compound	system	method	r(Si–O_leaving) [angstrom]
third intermediate, HF<sub>2</sub>⁻(aq) cleavage of Si-O in Si(OSiH<sub>3</sub>)F<sub>2</sub>-OSiH<sub>3</sub> (cluster model of SiO<sub>2</sub>)	6 further explicit waters, etchant at 1 mol/L, associative path; at this point: adduct	B3LYP-D4/C-PCM	1.895